Benchmark for spinel CoV2O4

Net moment
- experiment: 0.19 μB (saturation moment per atom, spinel)
- experiment: 0.171 μB (saturation moment per atom, spinel, 4 K)
- calculated, r²SCAN: 0.143 μB/atom

Density
- experiment: 5.02 g/cm³ (spinel, X-ray density)
- calculated, r²SCAN: 5.14 g/cm³